First-principles data

Q: What does DFT-PBEsol give for Sc5YN6 (No. 47) (-3% biaxial strain in the (001) plane)?
A: The volume per atom is 11.2 A^3/atom.

Task: estimate the MACE-MPA-0 (machine-learned potential) result for RuNbSi (No. 216).
Answer: lowest zone-center optical phonon frequency (negative if imaginary) 233.8 cm^-1